Al2O3(01-12) (R-3c) covered by BeO(0001)A (P63mc) / r²SCAN+rVV10 with HSE06 band edges / valence band offset of BeO with respect to Al2O3 -0.120 eV / conduction band offset of BeO with respect to Al2O3 1.28 eV